First-principles data

Task: estimate the MS1 result for Fe2P2U (P4/nmm, No. 129).
Answer: net moment 0.0 μB/atom

Q: What does OFR2 give for ScTe3 (Cmcm, No. 63)?
A: The density of states within about 0.2 eV of the Fermi level is 0.288 states/eV per atom.